[PET-OMat-S (machine-learned potential)] SrMg2Ag4 intermetallic (I4/mmm), +3% [110] uniaxial strain, lateral dimensions fixed: energy difference ΔE with respect to the unstrained lattice = 5.144 meV/atom, stress along the uniaxial loading direction (positive for tension) = 2.422 GPa
[MACE-MPA-0 (machine-learned potential)] PbNiC2O6 (R-3m), at 7.5 GPa: volume per atom = 11.0 Å3/atom
[TASK] copper niobate (C2/m) (remark: not the ground state; doubtful): conduction-band effective mass = 2.93 m₀
[DFT (r2SCAN)] zinc molybdenum oxide (Zn2MoO5) (C2): volume per atom = 12.2 Å3/atom
[r2SCAN+D3(BJ)] Ga4Al4Te3SeS4 (P3m1), -3% uniaxial strain along [11-20] (remark: doubtful): harmonic mean of the directional hole effective masses = 0.276 m₀
[DFT (r2SCAN)] CdPt5Pd2 (I4/mmm): average DOS within approximately ±0.2 eV of the Fermi level = 1.113 states/eV per atom
[DFT (PBEsol)] Pb2Sn2SeS3 (I4/mmm): volume per atom = 25.4 Å3/atom
[DFT (PBEsol)] columbite-type cadmium metaniobate: enthalpy of formation = -2.45 eV atom⁻¹
[PET-MAD-S 1.6 (machine-learned potential)] Ag7Cu intermetallic (Cmmm): bulk elastic modulus = 90 GPa
[optPBE-vdW] ruthenium cobalt silicide (Ru2CoSi) (F-43m) (remark: without LO-TO splitting): highest-frequency Γ mode without LO–TO splitting = 229 1/cm
[WC] BeZn3SeTe3 (Amm2): conduction-band effective mass = 0.12 m₀
[DFT (r2SCAN)] MnCoIn intermetallic (I4mm): magnetic moment per atom = 1.73 μ_B/atom
[N12] V3Cr2C2N3 (R3m): magnetic moment per atom = 0.44 μ_B/atom
[DFT (LDA)] magnesium yttrium zinc silicide (Mg3Y3ZnSi2) (P-62m): enthalpy of formation = -0.57 eV atom⁻¹
[SevenNet-l3i5 (machine-learned potential)] Ge5SSe3Te (R3m), R3m order with 21% unlike pairs: energy relative to the R3m ordering with 29% unlike pairs = -0.050 meV/atom
[BEEF-vdW] lanthanum iridium gallium silicide (La2Ir3GaSi4) (P-4m2), at 1.5 gigapascals: volume per atom = 18.1 Å3/atom